DFT results

amorphous SiO2 of ordinary density, built by bond switching, reaction Si-O + HF → Si-F + H-O of one molecule with one Si-O bond, at one 1.63 Å bond picked as typical, with the attacked Si bonded to 4 O, and the leaving O to 2 Si at an angle of 130° to the bond, in the product by r2SCAN+rVV10 (remark: the glass is a bond-switching model) → internuclear distance r between the attacked silicon and the leaving oxygen 2.58 Å, distance between the attacked Si and the F of the molecule 1.59 Å, distance between the F of the molecule and the transferred H 3.31 Å, leaving O–transferred H separation 0.98 Å
phosphosilicate glass with one P to eight Si (modelled as Si32P4O74), reaction Si-O + HCl → Si-Cl + H-O of one molecule with one Si-O bond, at one 1.63 Å bond picked as typical, with the attacked Si bonded to 4 O, and the leaving O to 2 Si at an angle of 156° to the bond, in the product by r2SCAN+rVV10 (remark: the glass is a bond-switching model) → internuclear distance r between the attacked silicon and the leaving oxygen 4.46 Å, distance between the attacked Si and the Cl of the molecule 2.00 Å, distance between the Cl of the molecule and the transferred H 2.26 Å, leaving O–transferred H separation 0.96 Å